Y₃WB₇ in #63, r2SCAN cell and atomic positions, with b > c > a by PBEsol + Boltzmann transport with a constant mean free path (remark: the same calculation in r2SCAN missed its lab check) -> apparent carrier concentration from the magnitude of the mean Hall coefficient at 295 K 0.339 ×10²² cm⁻³, Hall mobility per nanometre of carrier mean free path (T = 295 K) 2.73 cm2/V·s
LaCoAl₄ in #51, r²SCAN geometry, b < c < a setting by HSE06 + Boltzmann transport with a constant mean free path (remark: the same calculation in r2SCAN missed its lab check) -> apparent carrier concentration from the magnitude of the mean Hall coefficient at 295 K 0.227 ×10²² cm⁻³, Hall mobility per nanometre of carrier mean free path (T = 295 K) 3.50 cm2/V·s